Computed values

When F-43m ZnTe(100) on F-43m InAs(100), fit 3 is calculated with r²SCAN+rVV10 with HSE06 band edges (remark: this method missed its lab check), the conduction-band offset (film minus the substrate) is 1.89 eV. We ran r²SCAN+rVV10 on 1L-WSSe (S side down) supported on Tl(0001) and found that its energy per unit area to separate the interface into unrelaxed slabs is 0.451 J m-2, its equilibrium interlayer distance d_eq is 3.145 angstrom, its contact work function is 3.544 eV and its shift of the vacuum level caused by the 2D overlayer is 0.031 eV. When a hexagonal Ti(0001)/cubic GaP(111)B stack is calculated with r²SCAN+rVV10 (remark: this method failed a lab check: work of separation), the ideal work of separation is 3.93 J m-2. When P63/mmc SrIn2P2(0001) on P-62m CaAgAs(10-10) is calculated with r²SCAN+rVV10 with HSE06 band edges, the valence-band offset (film minus the substrate) is -0.57 eV. We ran r²SCAN+rVV10 with HSE06 band edges on the cubic Li2Se(110)/cubic Gd2O3(110) heterojunction (remark: 4f levels left out) and found that its valence-band offset (film minus the substrate) is 1.21 eV and its conduction-band offset (film minus the substrate) is -0.51 eV. When Hf2Si on Si(111), with segregated Ga is calculated with r²SCAN with HSE06 band edges (remark: this method failed its lab check), the barrier height Φ_Bn is 0.59 eV and the barrier height Φ_Bp is 0.53 eV. When a cubic ZrMo2(110)/orthorhombic Ca2Ge(011) stack is calculated with r²SCAN+rVV10 (remark: this method failed a lab check: work of separation), the ideal work of separation is 2.16 J m-2. When the cubic CdTe(110)/orthorhombic Ag2GeS3(100) heterojunction is calculated with r²SCAN+rVV10 with HSE06 band edges, the valence-band offset (film minus the substrate) is 0.36 eV and the conduction-band offset (film minus the substrate) is 0.03 eV. We ran r²SCAN+rVV10 on a monoclinic HfZrO4(001)/fcc Ni(100) stack (remark: an idealized interface; this method failed its lab check) and found that its inverse interfacial capacitance density including ionic relaxation is 1.1 m²/F and its extra SiO₂-equivalent thickness with electronic and lattice screening is 0.4 angstrom. We ran r²SCAN+rVV10 with HSE06 band edges on the tetragonal AlGaAs2(100) [zincblende (110)]/tetragonal CuAlSe2(110) heterojunction (remark: not checked against measurements) and found that its valence-band offset (film minus the substrate) is 0.60 eV and its conduction-band offset (film minus the substrate) is 0.04 eV. We ran r2SCAN meta-GGA on NbGe2 on InP(110) and found that its interface energy per unit area is 0.98 J m-2. We ran r2SCAN meta-GGA on the a-Zr0.8Y0.2O1.63N0.18/GaN interface (remark: a learned potential made the glass) and found that its gate dielectric density is 5.250 g/cm3 and its electronic dielectric constant of the gate insulator is 4.715. We ran r²SCAN+rVV10 on a CsCl-type TbZn(110)/monoclinic AlGa3N4(010) [wurtzite (11-20)] stack (remark: this method failed a lab check: work of separation) and found that its ideal work of separation is 2.19 J m-2. When a cubic HfW2(100)/monoclinic Gd3BiO3(100) stack is calculated with r²SCAN+rVV10, the minimum interfacial distance is 2.01 angstrom and the interface dipole Δ is 1.39 eV. We ran r²SCAN+rVV10 with HSE06 band edges on P3121 GeO2(10-10) on Pca21 Bi2MoO6(120) and found that its valence-band offset (film minus the substrate) is -1.02 eV and its conduction-band offset (film minus the substrate) is 1.37 eV. We ran r²SCAN with HSE06 band edges on Mo on BP(110) (remark: this method failed a lab check: a barrier's change between two contacts on one III–V crystal; this method failed a lab check: a barrier's change between two nitrides or other such compounds on Si or Ge) and found that its barrier height Φ_Bn is 1.02 eV and its barrier height Φ_Bp is 0.93 eV.